single W atom adsorbed on the Ru(0001) surface at a biaxial tensile strain of 1.5% by DFT-PBEsol (remark: not checked against measurements) -> lowest hopping diffusion barrier 0.621 eV
alpha-cristobalite SiO<sub>2</sub> (101) surface, single silanol coverage 4.9 /nm², reaction O-Si(nPr)(OMe)2* + H2O → O-Si(OH)(OMe)2* + C3H8 (co-reactant's ligand exchange; following O-H* + Si(nPr)(OMe)3 → O-Si(nPr)(OMe)2* + MeOH; the grafted Si is bonded to one O of the surface), A = 1.63 nm² per surface cell by HSE06-D3(BJ)//r2SCAN+rVV10 (remark: not checked against measurements) -> adsorption energy before reaction (negative if bound) -0.60 eV, overall reaction energy, from separated reactants to separated products -0.96 eV, reaction energy ΔE, separated reactants → separated products, at the most favorable site found -1.04 eV, reaction energy to the adsorbed product state, referenced to the separated reactants, before desorption -1.27 eV, energy required to desorb the gaseous product 0.32 eV
low-density non-crystalline InGaZnO<sub>4</sub> (mass density 4.75 g/cm³), In atom (with a share of the trapped electrons; neighbours O at 2.13, 2.15 and 2.16 Å; nearest metal Zn at 2.51 Å; 2.85 Å from the defect) at interstitial H (charge -1; as a hydroxyl; nearest metals Ga at 2.4 Å, In at 2.5 Å, Zn at 2.7 Å, In at 2.9 Å and In at 3.0 Å) by LAK on r2SCAN geometries (remark: such values missed their lab check, which had only other elements; a learned potential made the glass; metals trap two of the electrons, and in HSE06 such forms are almost never as stable as charge +1; the sign means little, as η is near 1) -> ¹¹⁵In nuclear quadrupole coupling constant (C_Q) 342 MHz, electric field gradient asymmetry parameter 0.90
wz-BeO with a cation-site Mg concentration of 4.17%, zero stress, one Be<sub>46</sub>Mg<sub>2</sub>O<sub>48</sub> special quasirandom structure (SQS), single-domain by r2SCAN+rVV10 (remark: not checked against measurements) -> 33 component of the piezoelectric strain tensor d 1.3 pm/V, 31 component of the piezoelectric strain tensor d -0.7 pm/V, 15 component of the piezoelectric strain tensor d -0.6 pm/V, effective thin-film piezoelectric constant d33,f, clamped in plane, along c 1.03 pm/V
Pca2_1 HfO<sub>2</sub> (011) slab in vacuum (8 cation layers), polar axis ∥ c, double-sided NH<sub>3</sub> adsorption at 1 per 37 Å² per face by PBEsol on r2SCAN+rVV10 geometries (remark: not checked against measurements) -> parent bulk phase energy with the monoclinic (P21/c) bulk set to zero 60.0 meV per cation
HBr decomposition (HBr* → Br* + H*) over N-modified Mo(110) with 8.0 N adatoms per nm², in-plane cell area 1.12 nm² by harmonic transition-state theory on RPBE//rev-vdW-DF2 (remark: the layer rearranges into a higher form than its reference, and a lower one may exist; the barrier may be far too high, as the top wasn't joined to the reactant; no saddle, as the path falls straight to the products; the reactant is unbound in this method, so this means little) -> log10 of the rate constant of the forward reaction in s⁻¹ at 200 °C 6.6, log10 of the rate constant of the forward reaction in s⁻¹ at 300 °C 7.8, log10 of the rate constant of the forward reaction in s⁻¹ at 400 °C 8.7
aqueous cleavage of the B-O bond of B(OH)2-OSi(OH)3 (a cluster model of borosilicate glass) by water (helped by acetic acid), associative pathway, 3 additional explicit waters, etchant concentration 1 mol/L by B3LYP-D4/C-PCM (remark: this method missed its lab check) -> Gibbs free energy increase at 25 °C between the two points that define the ωB97M-V barrier 35.7 kJ/mol
bare α-Al2O3(0001), etch step SF4(g) → F (on 1 Al) + SF3 (near the surface, with no covalent bond to it), where the SF3 is held as a cation (SF4 breaking its S-F bond), 1.37 nm² cell by HSE06-D3(BJ)//r2SCAN+rVV10 (remark: not checked against measurements) -> activation energy barrier with the start of the path taken as zero -0.03 eV, E<sub>TS</sub> (relative to separated reactants) -1.62 eV, backward barrier 0.23 eV
reaction HCl* + O* → OH* + Cl* on Ni/Si-terminated NiSi(111) precovered with 10.4 O per nm², in-plane cell area 1.16 nm² by rev-vdW-DF2 (remark: not checked against measurements; the surface itself rearranges; the layer rearranges into a lower form than its reference; an adsorbed state may be short-lived; the layer has a lower arrangement that the search missed; the search may have missed a lower arrangement of the layer; may include a further rebuilding of the surface) -> ΔE<sub>r</sub> (each adsorbed species calculated separately) -0.64 eV
rutile TiO<sub>2</sub> (P4<sub>2</sub>/mnm), Cu-on-Ti substitution (CuTi), charge 0, spin 3/2, about C1 symmetry, nucleus: Ti with 6 O at 1.81 to 2.14 Å, 3.06 Å from the atom with the most spin by DD-PBE0 on HSE06 geometries (remark: hardly checked against measurements for such a metal; a lower, rearranged state exists) -> isotropic hyperfine parameter a for ⁴⁷Ti 1.14 MHz, A<sub>dip</sub>(⁴⁷Ti) (A∥ = A<sub>iso</sub> + 2A_dip) -0.12 MHz
GaAs (F-43m) with S on 3.7% of the As sites (8.1×10²⁰ cm⁻³), periodic array of neutral dopants, at the undoped r2SCAN lattice, no spin-orbit coupling by HSE06 on r2SCAN geometries (remark: not checked against measurements) -> shift of the valence band maximum on doping, referenced to the host atomic cores -0.087 eV, valence-band-edge spectral weight after doping 97 %, percentage contribution of sulfur to the valence band maximum (VBM) 1.1 %, ΔE<sub>C</sub> on doping (host-core aligned) -0.304 eV, fraction of spectral weight preserved at the conduction band edge 73 %, CBM weight on S 6.2 %
H-terminated Si(100)-(2×1), one H per surface dimer atom, MoCl5 adsorbed on a full inhibitor layer of butylphosphonic acid (bound by BuPO3H2 + H* → PC4H10O3* + H2; 5.1 per nm²), less one molecule per cell,, A = 1.18 nm² per cell by rev-vdW-DF2//r2SCAN+rVV10 (remark: not checked against measurements) -> molecular ΔE<sub>ads</sub> (negative for binding) -0.64 eV